Calculated properties

CuSi$_{3}$ (#164), non-spin-polarized
functional: r²SCAN
volume per atom: 17.7 A^3/atom

GaCuO (#12)
functional: r²SCAN
formation energy: -1.13 eV/atom